Simulation summary

Calculations on CuGdPb [P6$_{3}$/mmc, No. 194] with r²SCAN yield a log moment slope with log volume of -0.07 and a hydrostatic bulk modulus of 67.3 GPa.